DFT results

gaseous VCl3(NMe2), name: trichloro(dimethylamido)vanadium by ωB97X-D3(BJ) → largest Cl-V-N angle 110 degrees